optB88-vdW run on Ir2RhV (P4/mmm, No. 123) finished: formation energy = -0.5 eV/atom
DFT (LDA) run on AlSc4Zn3 (R-3m, No. 166) (remark: doubtful: it includes the strain energy of another functional's geometry) finished: formation energy = -0.4 eV/atom
DFT-PBEsol run on ordered Ge0.75Sn0.25 (P-3m1, No. 164) finished: formation energy = 0.1 eV/atom
hybrid DFT (HSE06) run on AuLa3 (P4/mmm, No. 123) (remark: doubtful: it includes the strain energy of another functional's geometry) finished: formation energy = -0.4 eV/atom
SevenNet-l3i5 (machine-learned potential) run on HgPb2S3 (C2/m, No. 12) finished: formation energy = -0.4 eV/atom
hybrid DFT (HSE06) run on CsMgN3O6 (R3, No. 146) finished: formation energy = -0.8 eV/atom
PET-MAD-S 1.6 (machine-learned potential) run on As2CCa (R-3m, No. 166) finished: formation energy = 0.1 eV/atom
SCAN run on BrGaSe (P2_1/m, No. 11) (remark: doubtful: it includes the strain energy of another functional's geometry) finished: formation energy = -0.8 eV/atom